{"formula": "Ge in the Mo Σ17 (530)[001] symmetric tilt GB (bcc)", "case": "one solute atom per 0.87 nm²", "xc": "DFT-PBEsol", "remark": "the same calculation in r2SCAN missed its lab check", "solute binding energy at the most stable site relative to a substitutional site in bulk Mo, negative if bound [eV]": -0.54}